ZnHgBa2O2Se2 [P3m1] | r2SCAN meta-GGA | electron density of states mass: 0.24 m_e | effective density of conduction states at 300 K: 3e+18 per cm³ | distance to the next conduction band: 0.67 eV | hole mass: 1.0 m_e | hole density of states mass: 2.3 m_e | effective density of valence states at 300 K: 8.8e+19 per cm³